Computed values

r2SCAN meta-GGA run on orthorhombic Ba2TaAs3 [Cmcm, #63], (100)-oriented surface, film thickness 6.4 Å finished: mean distance to the nearest neighbour = 2.769 Å, distance between the film's outermost nuclei = 4.042 Å, shortest distance between two atoms = 2.511 Å